Computed values

Calculations on GeSi5N8 [I-4] (+1.6% biaxial strain parallel to (001)) with GFN1-xTB (tight binding) yield an E_strain of 5.006 meV atom⁻¹ and a ⟨σ∥⟩ (tension positive) of 4.695 GPa. Calculations on MgZnSiO4 [Imma] (+2.4% uniaxial strain along [001], other dimensions held) with rigid-ion Morse (force field) yield an E_strain of 4.778 meV atom⁻¹ and a uniaxial stress (tension positive) of 6.365 GPa. Calculations on ScIn3N4 [Pm-3m] (+2.4% uniaxial strain along [111], other dimensions held) with PET-MAD-S 1.6 (machine-learned potential) yield an E_strain of 7.721 meV atom⁻¹ and a uniaxial stress (tension positive) of 8.313 GPa. With PET-OMAD-S+D3(BJ) (machine-learned potential), we obtain for Sb2As2Se3Te3 [Pm] (-1.2% uniaxial deformation along [100]) an E_strain of 0.418 meV atom⁻¹ and a uniaxial stress (tension positive) of -0.441 GPa. Calculations on Ga3AlO6 [R3] (+1% biaxial strain parallel to (0001)) with PBE yield an E_strain of 2.476 meV atom⁻¹ and a ⟨σ∥⟩ (tension positive) of 4.409 GPa. Calculations on Pb3ZrSn2O9 [Pmm2] (-0.5% biaxial strain parallel to (001)) with PET-OMAD-S (machine-learned potential) yield an E_strain of 0.518 meV atom⁻¹ and a ⟨σ∥⟩ (tension positive) of -1.189 GPa. Calculations on SnSi4 [Cm] (+1% biaxial strain parallel to (010)) with WC yield an E_strain of 2.411 meV atom⁻¹ and a ⟨σ∥⟩ (tension positive) of 1.671 GPa. Calculations on zinc-blende ZnSe [F-43m] (-2% uniaxial deformation along [111]) with Stillinger-Weber (force field) yield an E_strain of 2.186 meV atom⁻¹ and a uniaxial stress (tension positive) of -1.521 GPa. Calculations on Ti7Cu3Al4 [P4mm] (-3% biaxial strain parallel to (001)) with MACE-MPA-0 (machine-learned potential) yield an E_strain of 11.34 meV atom⁻¹ and a ⟨σ∥⟩ (tension positive) of -4.109 GPa. With PET-OMat-S (machine-learned potential), we obtain for Mg3CdO4 [Pm-3m] (+2% equibiaxial strain in (001), other strain components zero) an E_strain of 8.259 meV atom⁻¹ and a ⟨σ∥⟩ (tension positive) of 5.691 GPa. Calculations on InGa2AlO6 [R3] (-0.5% biaxial strain parallel to (0001)) with WC yield an E_strain of 0.734 meV atom⁻¹ and a ⟨σ∥⟩ (tension positive) of -2.303 GPa. Calculations on In2Ga3AlP6 [Cm] (-1.5% uniaxial deformation along [010]) with GFN1-xTB (tight binding) yield an E_strain of 1.629 meV atom⁻¹ and a uniaxial stress (tension positive) of -1.509 GPa. With PET-OMat-S (machine-learned potential), we obtain for BaSrHf2O6 [P4/mmm] (+2% [110] uniaxial strain, lateral dimensions fixed) (remark: doubtful: the cells may differ in a second way, such as a distortion that only some of them made, so their differences needn't come from the stated change) an E_strain of 4.874 meV atom⁻¹ and a uniaxial stress (tension positive) of 5.610 GPa. With PBE+D3(BJ), we obtain for WMoSe4 [P-6m2] (-1.2% biaxial strain in the (0001) plane) an E_strain of 4.295 meV atom⁻¹ and a ⟨σ∥⟩ (tension positive) of -2.853 GPa. With SevenNet-l3i5 (machine-learned potential), we obtain for PbZnSe2 [R-3m] (-2.4% biaxial strain parallel to (0001)) an E_strain of 7.677 meV atom⁻¹ and a ⟨σ∥⟩ (tension positive) of -2.167 GPa. With PBEsol, we obtain for ZnHgSeTe [Pmm2] (+4.5% biaxial strain parallel to (001)) an E_strain of 16.43 meV atom⁻¹ and a ⟨σ∥⟩ (tension positive) of 2.069 GPa. With GFN1-xTB (tight binding), we obtain for Ga5AlAs6 [P3m1] (+2.4% biaxial strain in the (0001) plane, other dimensions held) an E_strain of 10.75 meV atom⁻¹ and a ⟨σ∥⟩ (tension positive) of 2.928 GPa. With SevenNet-l3i5 (machine-learned potential), we obtain for 1:2 ordered perovskite Ba3MgNb2O9 (-1.2% uniaxial deformation along [0001]) an E_strain of 1.342 meV atom⁻¹ and a uniaxial stress (tension positive) of -2.521 GPa. Calculations on rock-salt ZrN [Fm-3m] (+2.4% equibiaxial strain in (001), other strain components zero) with PET-OMAD-S (machine-learned potential) yield an E_strain of 24.18 meV atom⁻¹ and a ⟨σ∥⟩ (tension positive) of 12.93 GPa. With PBEsol, we obtain for a sheet of MoSe2 (-0.5% biaxial strain in its plane) an E_strain of 0.850 meV atom⁻¹ and an average in-plane stress (tensile positive) of -0.735 N/m. With EAM (force field), we obtain for Ta2TiCo9 [P-3m1] (+2.4% uniaxial deformation along [0001]) an E_strain of 5.776 meV atom⁻¹ and a uniaxial stress (tension positive) of 6.201 GPa. With SevenNet-0 (machine-learned potential), we obtain for Ni5Cu3In4 [P3m1] (+2% uniaxial deformation along [0001]) an E_strain of 1.639 meV atom⁻¹ and a uniaxial stress (tension positive) of 1.767 GPa. With PET-OMat-S (machine-learned potential), we obtain for TaMoN2 [P-6] (+2% uniaxial deformation along [11-20]) an E_strain of 4.264 meV atom⁻¹ and a uniaxial stress (tension positive) of 5.878 GPa. With PET-OMat-S (machine-learned potential), we obtain for PtNi5Si3 [Amm2] (-2.4% biaxial strain in the (001) plane) (remark: doubtful: it relaxed to a cell whose proportions differ from the given one's by over 8%) an E_strain of 9.873 meV atom⁻¹ and a ⟨σ∥⟩ (tension positive) of -4.987 GPa. With PET-OMAD-S (machine-learned potential), we obtain for Zr2WMoN4 [Cm] (+1% biaxial strain in the (001) plane) an E_strain of 3.821 meV atom⁻¹ and a ⟨σ∥⟩ (tension positive) of 5.482 GPa. Calculations on Cd4SeTe3 [R3m] (+3% biaxial strain parallel to (10-10)) with PET-OMat-S (machine-learned potential) yield an E_strain of 10.97 meV atom⁻¹ and a ⟨σ∥⟩ (tension positive) of 1.666 GPa. Calculations on Y2SiGeO7 [Cm] (-3% uniaxial deformation along [010]) with MACE-MPA-0 (machine-learned potential) yield an E_strain of 3.350 meV atom⁻¹ and a uniaxial stress (tension positive) of -2.535 GPa. With rigid-ion Morse (force field), we obtain for GeSi2O6 [C222] (+2.4% equibiaxial strain in (001), other strain components zero) an E_strain of 13.93 meV atom⁻¹ and a ⟨σ∥⟩ (tension positive) of 6.008 GPa. With PET-OMat-S (machine-learned potential), we obtain for a nanosheet of PbO (uniaxially strained by +2% along a shortest lattice vector) an E_strain of 0.521 meV atom⁻¹ and a uniaxial stress as force per unit width (positive for tension) of 0.141 N/m. Calculations on w-BN [P63mc] (+2% uniaxial strain along [0001]) with SevenNet-l3i5 (machine-learned potential) yield an E_strain of 5.598 meV atom⁻¹ and a uniaxial stress (tension positive) of 14.86 GPa. With PBE, we obtain for HgZnS2 [R3m] (-2.4% biaxial strain parallel to (11-20)) an E_strain of 8.693 meV atom⁻¹ and a ⟨σ∥⟩ (tension positive) of -2.472 GPa. With PET-MAD-S 1.6 (machine-learned potential), we obtain for alpha-Ti (-2.4% biaxial strain parallel to (10-10)) an E_strain of 5.913 meV atom⁻¹ and a ⟨σ∥⟩ (tension positive) of -2.139 GPa.